crystal  symmetry  case  theory  remark  result
SrCaAuSb  F-43m  +1.5% uniaxial strain along [100], other dimensions held  DD-r2SCANH  -  calculated E_gap 0.82 eV
Sr2AgAuPd2Si4  C222  -  HSE06  -  average DOS within approximately ±0.2 eV of the Fermi level 0.309 states/eV per atom; GH 47.73 GPa; Young's modulus (Voigt–Reuss–Hill average) 122.6 GPa; VRH Poisson's ratio 0.284; vL (polycrystal) 4.768 km/s; aggregate shear-wave velocity VS 2.618 km/s
ZnHfS2O  Cc  -  LDA  doubtful: the cell and its end members may not have kept one structure  formation energy referenced to the R3c phases of ZnHfO3 and ZnHfS3 -2.797 meV atom⁻¹
CaPN  P21/m  -  PBE0  -  calculated minimum vertical band gap 0.203 eV
La3O4Br  P4/mmm  -  MACE-MPA-0 (machine-learned potential)  -  ΔEf -3.42 eV/atom
NiO2  R-3m  -  rVV10  -  cell volume per atom 10.2 A^3/atom
TiTaAuC  R3m  -  PBEsol  without LO-TO splitting  highest-frequency Γ mode without LO–TO splitting 682 cm-1
Ta2CoAl3  R-3m  at 7.5 GPa  r²SCAN  -  cell volume per atom 14.0 A^3/atom
ordered MgSb1.5As0.5  C2  -  HSE06  -  calculated minimum vertical band gap 1.385 eV
B2NSb  R3m  -  PET-OMat-S (machine-learned potential)  -  cell volume per atom 12.1 A^3/atom
Ba6Bi2SbBr3  C2/m  -  PBEsol  -  ΔEf -1.54 eV/atom
Zr5Si  R32  -  rMS-RPBEl  -  average DOS within approximately ±0.2 eV of the Fermi level 0.928 states/eV per atom
In2Se2BrI  Cm  -  PET-OMat-S+D3(BJ) (machine-learned potential)  -  wavenumber of the lowest-lying optical phonon at the Brillouin zone centre (negative if imaginary) 24.18 cm-1
Cu2GaBS4  I-4  -  r²SCAN  -  GH 50.03 GPa; Young's modulus (Voigt–Reuss–Hill average) 129.1 GPa; highest zone-center phonon frequency of the computed cell 599.6 cm-1; formation energy referenced to the I-42d phases of CuBS2 and CuGaS2 9.095 meV atom⁻¹; VRH Poisson's ratio 0.290; vL (polycrystal) 6.282 km/s
Ti2GaC  R-3m  -  r²SCAN  -  resistivity–mean free path product in the basal plane 12.21 10⁻¹⁶ Ω m²; out-of-plane (c-axis) ρλ product 40.18 10⁻¹⁶ Ω m²
ordered Sn0.25Ge0.75  P-4m2  -0.5% biaxial strain in the (001) plane  PET-OMAD-S (machine-learned potential)  -  cell volume per atom 25.5 A^3/atom